Compound; Space group; Method; Density of states at the Fermi level [per eV per atom]
GdCuPb; P63/mmc; r2SCAN meta-GGA; 0.20
Y2Mg3Ga4; Cmce; r2SCAN meta-GGA; 0.43
Ca7Bi3N2; Cmmm; r2SCAN+rVV10; 0.35
NpGa3; Pm-3m; r2SCAN meta-GGA; 0.49
YNi2CuGa4; R-3m; r2SCAN meta-GGA; 0.43
CaMgIn5; P4/mmm; r2SCAN meta-GGA; 0.37
Y3BC3; Cmcm; r2SCAN meta-GGA; 0.092
ScNi3C; Pm-3m; r2SCAN meta-GGA; 0.64
Ti5AgAl4; P4/mmm; r2SCAN meta-GGA; 0.62
WCr3B4; Imm2; r2SCAN meta-GGA; 0.33
La3Ni8Al; R3m; r2SCAN meta-GGA; 0.57
La2AlSn2; Immm; r2SCAN meta-GGA; 0.39